DFT results

With r²SCAN, we obtain for Mn-doped Σ3 (112)[1-10] symmetric tilt grain boundary of fcc Ir (one Ir atom replaced by solute per 0.72 nm² of GB, 3.7 Å from the boundary plane) (remark: this method missed its lab check) a segregation energy relative to a substitutional site in bulk Ir (negative = favorable segregation) of -0.06 eV.